{"formula": "Ga2CaGe2", "sg": "P-3m1", "xc": "r2SCAN", "volume [Å³/atom]": 21.6}
{"formula": "RhZrSb", "sg": "P63mc", "xc": "r2SCAN", "volume [Å³/atom]": 19.9}